DFT results

compound & space group & system & theory & net magnetic moment [μB/atom] & observed \\
\hline
RhPd5Au3 & No. 44 & - & r2SCAN & 0.28 & - \\
CrCu8 & I4/mmm & (001) surface, 7.3 Å film & r2SCAN & 0.48 & - \\
samarium scandate(100) slab & No. 62 & 8.6 Å thin film & PBEsol & 1.00 & - \\
CoCu2Al3 & P3m1 & - & PBEsol & 0.09 & - \\
CoNi & No. 187 & - & TASK & 1.29 & Co0.5Ni0.5 (alloy, fcc, Fm-3m): saturation moment per atom = 1.173 μB (298 K) \\
IrCo2Al & P4/mmm & (110) surface, 3.7 Å film & PBEsol & 0.69 & - \\
IrCo & No. 164 & - & HISS & 1.13 & - \\
Mn2Rh3Ge & - & (010) film, about 13 Å thick (on the ordered crystal's own axes), with Fe for the outermost Mn & r2SCAN & 1.54 & - \\